| Compound | Symmetry | Method | Elastic stiffness constant C44 [GPa] | Voigt-Reuss-Hill Poisson ratio ν_VRH | Isotropic aggregate V_P [km/s] | Shear sound speed (polycrystalline) [km/s] | Elastic-constant Debye temperature T_D [K] |
|---|---|---|---|---|---|---|---|
| La2Y4Li5Cd | I4/mmm, no. 139 | SevenNet-l3i5 (machine-learned potential) | 15.78 | 0.356 | 3.442 | 1.628 | 181.2 |
| KMg4Sb3 | R-3m, no. 166 | MACE-MPA-0 (machine-learned potential) | 13.10 | 0.274 | 3.516 | 1.961 | 207.0 |
| V5Ru4Ir | P4/mmm, no. 123 | PET-OMat-S (machine-learned potential) | 87.27 | 0.348 | 5.746 | 2.775 | 387.7 |
| Fe2Ir4GaAl | P4/mmm, no. 123 | MACE-MPA-0 (machine-learned potential) | 114.6 | 0.394 | 4.666 | 1.948 | 272.4 |